First-principles data

1. InGa3P3Sb (space group R3m): r2SCAN (remark: without LO-TO splitting) highest zone-center phonon frequency 356 cm⁻¹
2. Br₂HTl (space group I4/mcm, No. 140): r2SCAN formation energy -0.73 eV per atom
3. B₂PSeTi₄ (space group P6̄m2, No. 187): MACE-MPA-0 (machine-learned potential) volume 14.0 Å³ per atom
4. AsGeMgP (space group I2₁2₁2₁, No. 24): PBEsol+D3(BJ) transverse speed of sound in a polycrystal 2.672 km/s, elastic Debye temperature 315.0 K
5. Si₃Sn (space group Pmmn, No. 59): HSE06 lowest optical phonon at the zone centre (negative if imaginary) 76.18 cm⁻¹
6. Cl₂F₂La₂Se (space group R3̄m, No. 166), +2.4% uniaxial strain along [1-100]: rVV10 (remark: without LO-TO splitting) highest zone-center phonon frequency 309 cm⁻¹
7. L1₂-ordered AgPt₃, +1.6% uniaxial strain along [001]: EAM (force field) lowest optical phonon at the zone centre (negative if imaginary) 95.41 cm⁻¹
8. F₅K₂Sc (space group P4/mmm, No. 123): HSE06 formation energy -3.53 eV per atom
9. Ag₄CaLi₂Sr₅ (space group C2/m, No. 12): PBEsol computed band gap 0.00 eV
10. SrNi2As2 (space group P-3m1): r2SCAN density of states within about 0.2 eV of the Fermi level 0.583 states/eV per atom, Drude plasma energy (mean over directions) 4.570 eV, Drude plasma energy (in the basal plane) 5.026 eV, Drude plasma energy (along c) 3.485 eV, resistivity times mean free path, ρλ (mean over directions) 12.88 10⁻¹⁶ Ω m², resistivity times mean free path, ρλ (in the basal plane) 10.72 10⁻¹⁶ Ω m²
11. CuGaTeS (space group Cc): PBEsol volume 22.1 Å³ per atom
12. CaFS (space group C2/m, No. 12): HSE06 mean distance from the Ca site to its 4 nearest neighbours 2.351 Å
13. InGa4As2Sb3 (space group Imm2), -1% biaxial strain in the (001) plane: PBEsol energy relative to the unstrained cell 1.491 meV/atom, mean in-plane stress, positive in tension -0.889 GPa
14. AsNiSb (space group P2₁/c, No. 14): PET-OMAD-S (machine-learned potential) bulk modulus 106 GPa
15. Mg₂P₂Zn (space group P3m1, No. 156): HSE06 computed band gap 1.63 eV
16. GaRh₄TiZn₂ (space group P4/mmm, No. 123): r²SCAN+D3(BJ) formation energy -0.80 eV per atom
17. Cu4P (space group I4/m): PBEsol (remark: without LO-TO splitting) highest zone-center phonon frequency 230 cm⁻¹
18. BaPb₄SrTe₆ (space group C2/m, No. 12): PBEsol hole mass (harmonic mean over directions) 0.181 m_e, shear modulus (Hill average) 20.48 GPa, Young's modulus (Hill average) 52.52 GPa, highest zone-centre vibration of the computed cell 146.6 cm⁻¹, energy of mixing from SrPb2Te3 and BaPb2Te3 in the Immm structure -0.531 meV/atom, Poisson's ratio (Hill average) 0.282
19. AlGa₂Mn₃ (space group Cmmm, No. 65), +4.5% shear strain between [010] and [001]: LDA density of states within about 0.2 eV of the Fermi level 0.554 states/eV per atom, spin polarisation near the Fermi level -29.79 %, largest spin moment on one atom 2.382 μB
20. HgIn₂Se₄ (space group P4̄2m, No. 111): HSE06 lattice constant a 5.840 Å, lattice constant c 6.065 Å, density 5.989 g/cm³, mean distance to the nearest neighbour 2.619 Å, mean distance from Se to its 3 nearest neighbours 2.631 Å [lab value: HgIn2Se4 (defect chalcopyrite, I-4): density = 6.3 g/cm³]
21. AgCl₆Cs₂Ir (space group P3̄m1, No. 164): PBEsol elastic constant C13 1.95 GPa, elastic constant C33 22.19 GPa, elastic constant C44 1.52 GPa, Poisson's ratio (Hill average) 0.305, longitudinal speed of sound in a polycrystal 1.926 km/s, transverse speed of sound in a polycrystal 1.020 km/s
22. F₆PbRe (space group R3̄, No. 148): r2SCAN (remark: doubtful: it relaxed to a cell whose proportions differ from the given one's by over 8%) net magnetic moment 0.38 μB per atom
23. CdCoNiPb (space group F-43m), on the lattice of CdRhNiPb: LDA density of states within about 0.2 eV of the Fermi level 0.870 states/eV per atom, mean Fermi velocity 3.300 10⁵ m/s, spin polarisation near the Fermi level -31.07 %, largest spin moment on one atom 0.807 μB
24. MnNb₂Ti (space group Immm, No. 71): MACE-MPA-0 (machine-learned potential) shear modulus (Hill average) 69.45 GPa, Young's modulus (Hill average) 184.2 GPa, Poisson's ratio (Hill average) 0.326, longitudinal speed of sound in a polycrystal 5.967 km/s, transverse speed of sound in a polycrystal 3.031 km/s, elastic Debye temperature 402.6 K